rutile-type TiO₂ with 1 Ga on the Ti sublattice and 1 Cl on the O sublattice per 16-formula-unit cell, lowest arrangement found, stress-free, space group Cm, the ideal rutile cell's axes a ≤ b
functional: r2SCAN+rVV10
remark: not checked against measurements; the rutile cell can't hold a distortion that may lower it; the cell is polar, so this may be a frozen ferroelectric's response; undoped rutile TiO2 comes out much too soft; includes local shifts around the defects
P_ionic from formal oxidation states: 18.3 μC/cm²

anatase TiO2 with 1 In for Ti and 1 interstitial H in 16 formula units, lowest arrangement found, stress-free, space group Pm, the ideal anatase cell's axes a ≤ b
functional: PBEsol
remark: not checked against measurements; the cell is polar, so this may be a frozen ferroelectric's response; includes local shifts around the defects
P_ionic from formal oxidation states: 2.4 μC/cm²

(Er, Ta) co-doped anatase TiO₂ (1 Er_Ti + 1 Ta_Ti in 16 f.u.), lowest arrangement found, stress-free, space group P1, the ideal anatase cell's axes a ≤ b
functional: r2SCAN+rVV10
remark: not checked against measurements; the cell is polar, so this may be a frozen ferroelectric's response; includes local shifts around the defects
P_ionic from formal oxidation states: 1.9 μC/cm²

rutile TiO2 with 1 Sc for Ti and 1 Sb for Ti in 16 formula units, lowest arrangement found, stress-free, space group Fmm2, the ideal rutile cell's axes a ≤ b
functional: r2SCAN+rVV10
remark: not checked against measurements; functionals disagree on whether it's polar; the cell is polar, so this may be a frozen ferroelectric's response; its symmetry isn't settled; undoped rutile TiO2 comes out much too soft; includes local shifts around the defects
P_ionic from formal oxidation states: 3.6 μC/cm²

rutile-type TiO₂ with 3 P and 1 Li substituted on the Ti sublattice per 16-formula-unit cell, lowest arrangement found, stress-free, space group P1, the ideal rutile cell's axes a ≤ b
functional: LDA
remark: not checked against measurements; the rutile cell can't hold a distortion that may lower it; the cell is polar, so this may be a frozen ferroelectric's response; undoped rutile TiO2 comes out much too soft; includes local shifts around the defects
P_ionic from formal oxidation states: 37.3 μC/cm²

BaTiO₃ (perovskite, 8 f.u.) with Sc-for-Ti substitution (×1) and interstitial H (×1), lowest arrangement found, stress-free, space group P1, pseudocubic axes a ≤ b ≤ c
functional: PBEsol
remark: not checked against measurements; the cell is polar, so this may be a frozen ferroelectric's response; includes local shifts around the defects
P_ionic from formal oxidation states: 16.9 μC/cm²

perovskite (SrZrO₃)_8 cell with 1 O missing and Mg occupying 1 of the Zr positions, lowest arrangement found, stress-free, space group P1, pseudocubic axes a ≤ b ≤ c
functional: PBEsol
remark: not checked against measurements; the cell is polar, so this may be a frozen ferroelectric's response; includes local shifts around the defects
P_ionic from formal oxidation states: 4.6 μC/cm²

Mg-substituted rutile TiO₂ (8-f.u. supercell, 1 Mg_Ti, 1 oxygen vacancy), lowest arrangement found, (101) film clamped to the lattice of RuO2, space group P1, the ideal rutile cell's axes
functional: r2SCAN+rVV10
remark: not checked against measurements; for one orientation of the dopants; the film keeps a shear from its dopants' order; undoped rutile TiO2 comes out much too soft; includes local shifts around the defects
P_ionic from formal oxidation states: 14.4 μC/cm²